First-principles data

[HISS] InSe2 (P-3m1, No. 164): density of states N(E) averaged over approximately EF ± 0.2 eV = 0.481 states/eV per atom, Fermi-surface average of vF = 7.192 10⁵ m/s
[RPA@r²SCAN] α-N (Pa-3): energy relative to the P63/mmc phase = -5.20 meV atom⁻¹